With transition-state theory on optB88-vdW//r2SCAN+rVV10 (no better than guessing on published processes), we obtain for the initial uptake of Mo(C6H6)2 with no inhibitor on bare Mo(110) surface relative to amorphous SiO₂ with 4.1 OH nm⁻² (precursor pressure at the surface 10 Pa) (remark: r2SCAN+rVV10 missed its lab check on sticking probabilities; first steps on ideal surfaces, not a film's selectivity; one patch of a glass that a learned potential made; the limits are for a further step that takes 1 s or no time; the slab has a lower form; this approach missed its lab check on selectivity; uptake on Mo(110) may be too high; uptake on SiO2 may be too low) a lower limit of log10 of the uptake rate on Mo(110) over that on SiO2 (150 °C) of 0.0, a lower limit of log10 of the uptake rate on Mo(110) over that on SiO2 (250 °C) of 0.5, a lower limit of log10 of the uptake rate on Mo(110) over that on SiO2 (350 °C) of 1.0, a upper limit of log10 of the uptake rate on Mo(110) over that on SiO2 (150 °C) of 3.4, a upper limit of log10 of the uptake rate on Mo(110) over that on SiO2 (250 °C) of 6.2 and a upper limit of log10 of the uptake rate on Mo(110) over that on SiO2 (350 °C) of 8.1.